Cd3SiO5 [P4/nmm]; DFT-r2SCAN (remark: no self-trapped carrier was found); E_ST (electron) 0.00 eV; self-trapping energy E_ST of an electron polaron on a metal or metalloid atom 0.00 eV
NaSrBr3 [Cmcm]; DFT-r2SCAN (remark: no self-trapped carrier was found); E_ST (electron) 0.00 eV; self-trapping energy E_ST of an electron polaron on a metal or metalloid atom 0.00 eV